- Cu4Mo (I4/mmm, #139), (110) facet, film thickness 5.4 Å: PBEsol work function 4.58 eV
- V3Te2 (I4/mmm, #139), nanosheet, 3 monolayers: HSE06+D3(BJ) work function 4.08 eV
- Al4CoSc2Ge2 (I4/mmm, #139), (100) facet, film thickness 8.0 Å: PBEsol work function 4.24 eV
- Hf5RuRh4 (P4/mmm), (110) surface, 4.6 Å film: HSE06 work function 3.88 eV
- MgNi4As2 (P42/mnm), (001) surface, 7.3 Å film: HSE06 work function 4.83 eV
- CuAgLa2 (P4/mmm, #123), (110) facet, film thickness 7.9 Å: HISS work function 2.97 eV
- PdTa (P4/nmm, #129), (110) facet, film thickness 4.6 Å: r2SCAN work function 4.29 eV
- In4RuLa, (001) surface slab, approximately 15 Å thick, indexed in the ordered unit cell, with Al on the outermost In sites: r2SCAN work function 3.26 eV
- GaCu2AgSc4 (R-3m, #166), (10-10) facet, film thickness 4.0 Å: vdW-DF2 work function 2.92 eV
- AlAu2Pd2 (I4/mmm, #139), (101) facet, film thickness 8.6 Å: r2SCAN+SOC work function 4.55 eV
- Ti6CN2 (P4_2/mnm, #136), (001) facet, film thickness 13.7 Å: mBEEF work function 3.06 eV
- IrSn4 (P4/nbm), (100) surface, 12.7 Å film: LDA work function 4.43 eV
- CoMgO3 (R-3, #148), (0001) facet, film thickness 9.0 Å: r2SCAN+rVV10 work function 7.32 eV
- Sc6CN2 (C2/m, #12), (100) facet, film thickness 20.6 Å: PBEsol work function 2.84 eV
- MoW3V3 (P-1, #2), (100) facet, film thickness 9.2 Å: HSE06 work function 4.06 eV
- Ga (Cmcm, #63), (110) facet, film thickness 7.9 Å: SOGGA (remark: doubtful) work function 3.88 eV [experiment: Ga (Cmce): work function = 4.16 eV (mean of literature values, surface cleanliness less certain)]
- rutile IrO2, (101) facet, film thickness 7.7 Å: r2SCAN work function 5.28 eV
- Al6RhIr5 (Cmmm, #65), (010) facet, film thickness 19.0 Å: BLYP work function 4.47 eV
- Ta2Te3 (P2_1/m, #11), nanosheet, 2 monolayers: SCAN+rVV10 work function 4.46 eV
- CaC12 (P6/mmm, #191), nanosheet, 3 monolayers: SCAN+rVV10 work function 3.53 eV
- Al2Co3B2 (Cmmm, #65), (100) facet, film thickness 4.4 Å: r2SCAN (remark: doubtful: the cell's symmetry or starting geometry may have kept it from a lower structure) work function 4.68 eV
- Zn4PdPt, (100) surface slab, approximately 8 Å thick, indexed in the ordered unit cell, with Cd on the outermost Zn sites: v2-sregTM work function 3.73 eV
- CsCl-type FeSi, (110) facet, film thickness 5.8 Å: PBEsol work function 5.04 eV
- bcc Na, (111) facet, film thickness 14.5 Å: r2SCAN+D3(BJ) (remark: doubtful: the k-mesh, or the interpolation on it, may be too coarse) work function 2.64 eV [experiment: Na (Im-3m): work function = 2.7 eV (polycrystal)]